DFT results

| Formula | Symmetry | System | Functional | Remark | Electron effective mass [m0] | observed |
|---|---|---|---|---|---|---|
| alumina | R3m, no. 160 | - | PBE | - | 0.35 | - |
| SnC₂O₆ | C222, no. 21 | - | PBEsol | - | 0.65 | - |
| ordered GaSe₀.₈₇₅S₀.₁₂₅ | P3m1, no. 156 | -1.2% equibiaxial strain in (0001) | PBE+D3 | - | 0.15 | - |
| ordered Sc₀.₅In₀.₅N | R3̄m, no. 166 | [0001] axis strained by +3%, remaining dimensions unchanged | PBEsol | doubtful | 0.61 | - |
| HfZr₂TiO₈ | C2/m, no. 12 | - | PBE | - | 1.12 | - |
| GaScO₃ | C2/m, no. 12 | - | optB88-vdW | - | 1.19 | - |
| WTeO₆ | P4mm, no. 99 | - | revTPSS | - | 0.31 | - |
| ordered In₀.₇₅Ga₀.₂₅Se | P3m1, no. 156 | uniaxial [0001] strain of -1% | r²SCAN+D3(BJ) | - | 0.11 | - |
| Y₃Ga₂N₅ | R3̄m, no. 166 | - | PBE | - | 0.27 | - |
| wurtzite beryllium selenide | - | - | AM05 | - | 0.39 | - |
| Cd2SeS | P-4m2 | - | PBEsol | - | 0.08 | - |
| Mg₂Zn₅O₇ | Cm, no. 8 | - | PBEsol | - | 0.21 | - |
| Li₂SbNbO₆ | R3̄, no. 148 | - | PBE | - | 0.70 | - |
| calcium carbonate | Pnma, no. 62 | +1.6% equibiaxial strain in (001) | r²SCAN+D3(BJ) | - | 1.37 | - |
| titanium orthosilicate | P3̄m1, no. 164 | under 6 GPa | LDA | - | 1.15 | - |
| ordered Sn₀.₅Si₀.₅O₂ | P321, no. 150 | - | revTPSS | - | 0.51 | - |
| MgSn₂O₃ | - | 2D slab, uniaxial strain of +2% parallel to the shortest primitive vector | PBE | - | 0.89 | - |
| ordered Se₁.₅S₅.₅As | P1̄, no. 2 | uniaxial [001] strain of +0.8% | PBE+D3(BJ) | doubtful | 0.57 | - |
| ordered Ga₀.₅Al₀.₅P | P3m1, no. 156 | +2.4% equibiaxial strain in (112̄0) | PBE | doubtful | 0.30 | - |
| boron nitride | Fmm2, no. 42 | uniaxial [010] strain of -3% | PBEsol | - | 0.45 | - |
| ordered Mg₀.₄Zn₀.₆O | Imm2, no. 44 | - | RPBE | - | 0.27 | - |
| titanium dioxide | P3₂21, no. 154 | - | PBEsol | - | 1.15 | TiO2 (anatase, I41/amd): electron mass = 1 m_e (approximate) |
| CaZn₃O₄ | Amm2, no. 38 | - | PBEsol | - | 0.23 | - |
| SnMoO₅ | P2₁/m, no. 11 | -0.8% equibiaxial strain in (001) | rev-vdW-DF2 | doubtful: the k-points may have missed a band edge, or a crossing of bands | 2.90 | - |